LAK gives an extra O atom at an interstitial site in a stack of amorphous Ta₂O₅ between TiN(001) electrodes (located in the electrode at a distance of 2.2 Å from interface #1, areal concentration 8.6×10¹³ cm⁻²) (remark: one site in one model; the defect moves or rebonds away from this site; not checked against measurements) a formation energy at the electrode's Fermi level (against O2 molecules) of 0.55 eV.
optB88-vdW//rev-vdW-DF2 gives the molybdenum (321) surface with adsorbed NH₃ (cell cross-section 1.11 nm^2) (remark: a forced packing, past saturation) a mean adsorption energy per adsorbate (negative if bound) (10.8 per nm²) of -0.47 eV.